Mg$_3$RuO$_5$ (C2/m, No. 12); DFT (r2SCAN); density: 4.45 g/cm³; energy above competing phases: 42 meV/atom; cohesive energy: 5.19 eV/atom; states at Fermi level: 0.22 per eV per atom
BaMo$_2$O$_6$ (P$\bar{1}$, No. 2), non-spin-polarized; DFT (r2SCAN); density: 5.39 g/cm³; cohesive energy: 5.87 eV/atom; states at Fermi level: 0.054 per eV per atom
Mg$_4$Ru$_2$O$_9$ (P$\bar{3}$c1, No. 165); DFT (r2SCAN); density: 4.71 g/cm³; energy above competing phases: 6 meV/atom; cohesive energy: 5.10 eV/atom
W$_3$Ge (C2/m, No. 12), non-spin-polarized; DFT (r2SCAN); density: 16.51 g/cm³; cohesive energy: 6.81 eV/atom; states at Fermi level: 0.498 per eV per atom
Mn2MoO6 (P-1); r2SCAN+U; density: 4.98 g/cm³; energy above competing phases: 15 meV/atom
PdSc2O4 (Immm); DFT (r2SCAN); density: 4.93 g/cm³; energy above competing phases: 126 meV/atom; cohesive energy: 6.16 eV/atom
Cu$_2$Hg$_2$SiSe$_5$ (Cc, No. 9); r2SCAN+rVV10; density: 6.74 g/cm³; energy above competing phases: 21 meV/atom; cohesive energy: 3.11 eV/atom; states at Fermi level: 0.00 per eV per atom
La2ZnNiS5 (Pnma); r2SCAN+rVV10; density: 5.19 g/cm³; energy above competing phases: 53 meV/atom; cohesive energy: 5.07 eV/atom
HfZrSn2O6 (Pc); r2SCAN+rVV10; density: 6.52 g/cm³; energy above competing phases: 70 meV/atom; cohesive energy: 6.48 eV/atom
BaCaSn$_4$ (P$\bar{3}$m1, No. 164); DFT (r2SCAN); density: 5.46 g/cm³; energy above competing phases: 39 meV/atom; cohesive energy: 3.44 eV/atom; states at Fermi level: 0.07 per eV per atom
FeTa3N6 (P-1); DFT (r2SCAN); density: 9.16 g/cm³; energy above competing phases: 60 meV/atom; cohesive energy: 6.72 eV/atom
W$_2$B (I4$_1$/amd, No. 141); DFT (r2SCAN); density: 17.12 g/cm³; energy above competing phases: 28 meV/atom; cohesive energy: 7.61 eV/atom; states at Fermi level: 0.40 per eV per atom [experimental value: W2B (tetragonal, I4/mcm): density 17.09 g/cm³ (theoretical (X-ray) density)]